DFT results

- an As dangling bond (backed by one Al, one Ga and one In) with added Cl near the interface of Al2O3 on As-terminated In0.5Ga0.5As(001), 1.1 Å into the In0.5Ga0.5As from interface 1, the upper As-terminated (001) face of In0.5Ga0.5As against Al2O3: r2SCAN (remark: one site in one model; the site was built around H, so may be tight; a lower structure may be missing; the passivant doesn't stay bonded at the defect; the defect moves or rebonds away from this site; not checked against measurements) energy of reaction for passivation, with the atomic chemical potential fixed by Cl2 molecules and E_F at the centre of the In0.5Ga0.5As band gap (negative if energy is released) -2.21 eV, reaction energy of passivation by HCl with 1/2 H2 released (negative if exothermic), E_F at mid-gap of In0.5Ga0.5As -1.24 eV
- Si_2Ge≡Ge• dangling bond with added Cl, near the SiO2/relaxed Si0.25Ge0.75(001) interface, 1.4 Å into the Si0.25Ge0.75 from interface 1: r2SCAN (remark: one site in one model; the site was built around H, so may be tight; a lower structure may be missing; not checked against measurements) energy of reaction for passivation, with the atomic chemical potential fixed by Cl2 molecules and E_F at the centre of the Si0.25Ge0.75 band gap (negative if energy is released) -1.77 eV, reaction energy of passivation by HCl with 1/2 H2 released (negative if exothermic), E_F at mid-gap of Si0.25Ge0.75 -0.80 eV